Within optB88-vdW, orthorhombic Nb (Fddd) ((010) in-plane biaxial strain of +1.5%) (remark: doubtful) is found to have a strain-induced change in total energy of 4.138 meV atom⁻¹.